DFT results

Task: estimate the r2SCAN+rVV10 result for C9H16N2O3 (space group P-1).
Answer: minimum H–O interatomic distance 1.01 Å, minimum C–H interatomic distance 1.09 Å, minimum C–O interatomic distance 1.25 Å, minimum C–N interatomic distance 1.34 Å and first-neighbor distance r(C–C) 1.37 Å

Task: estimate the r2SCAN+rVV10 result for MnInSn<sub>2</sub>S<sub>5</sub> (space group #4).
Answer: magnetic moment 0.00 μ_B/atom

Task: estimate the r2SCAN result for K<sub>2</sub>AuH<sub>3</sub> (space group #15).
Answer: energy separation between the two highest valence bands 0.00 eV

Q: What does r2SCAN give for TiIr<sub>4</sub>Zn<sub>2</sub>Ga (space group #123)?
A: The formation enthalpy is -0.62 eV atom⁻¹.

Q: What does r2SCAN + SOC give for Ag<sub>2</sub>ScInSe<sub>4</sub> (space group #82)?
A: The valence-band spin-splitting energy is 29 meV and the magnitude of the conduction-band spin splitting is 0.00 meV.

Task: estimate the r2SCAN result for NiAl<sub>2</sub>Si<sub>2</sub> (space group #71).
Answer: worst-axis ρ<sub>0λ</sub> 19.7 ×10⁻¹⁶ Ω m²

Task: estimate the r2SCAN+rVV10 shifted to the HSE06 gap result for SrPbCl<sub>4</sub> (space group #141).
Answer: direct optical absorption onset E<sub>onset</sub> at 1 μm⁻¹ 5.37 eV, computed absorption onset relative to the band gap 0.34 eV, direct optical absorption onset E<sub>onset</sub> at 10 μm⁻¹ 5.44 eV, linear absorption coefficient (direct transitions, 589 nm) 0.00 per μm and photovoltaic efficiency limit of a 0.5 μm film from direct optical transitions 0.0 %

Q: What does r2SCAN give for Ta<sub>6</sub>CrRu (space group #139)?
A: The L* value is 79, the a* is 1, the yellowness (b*) is 1 and the chroma C* is 1.

Task: estimate the r2SCAN result for WPd12Zn3 (space group P4/mmm).
Answer: unscreened Drude ħω_p 3.40 eV, lowest bare plasma energy over all polarisations 2.17 eV, negative of the ratio of the real to the imaginary part of the permittivity at 633 nm 0.54, α<sub>s</sub> (opaque sample) 34 %, luminous transmittance T<sub>lum</sub> for a 10 nm thin film 21 % and hyperbolic bandwidth 0.00 eV

Task: estimate the r2SCAN result for Ba2MgPd3Sn4 (space group P-4m2).
Answer: ε″ (interband, 3 eV) 7.3 and ε″ (interband, 5 eV) 5.8

Q: What does r2SCAN give for huttonite (ThSiO<sub>4</sub>)?
A: The hole effective mass along the b axis is 1.1 m_e, the hole effective mass at 17° from the normal to the bc plane is 5.1 m_e and the hole effective mass at 17° from the c axis is 5.9 m_e.

Task: estimate the r2SCAN result for ScPd<sub>4</sub>Cu (space group #12).
Answer: Bader partial charge averaged over Sc sites 1.65 e, Bader partial charge averaged over Pd sites -0.44 e and Bader partial charge averaged over Cu sites 0.10 e

Q: What does r2SCAN give for Ca<sub>2</sub>AuSn (space group #38)?
A: The L* value is 74, the a* is 6, the yellowness (b*) is -2 and the chroma C* is 6.

Task: estimate the HSE06 result for C<sub>6</sub>H<sub>4</sub>O<sub>2</sub>N<sub>2</sub> (space group #2).
Answer: computed smallest valence-to-conduction band separation at the same k-point 2.72 eV and computed E<sub>g</sub>^SOC 2.68 eV

Task: estimate the r2SCAN+rVV10 result for Rb<sub>5</sub>SbS<sub>4</sub>Br<sub>2</sub> (space group #38).
Answer: principal component of the electric field gradient at the antimony site 1.72 ×10²¹ V/m², EFG asymmetry parameter η at the Sb site 0.46, magnitude of e²qQ/h at the Sb site 22.6 MHz, Sb NQR frequency ν<sub>NQR</sub> (highest line) 6.52 MHz, principal component of the electric field gradient at the bromine site -4.60 ×10²¹ V/m² and EFG asymmetry parameter η at the Br site 0.09

Q: What does r2SCAN+rVV10 give for Ba<sub>3</sub>La<sub>3</sub>ScSe<sub>8</sub> (space group #166)?
A: The formation enthalpy is -2.24 eV atom⁻¹.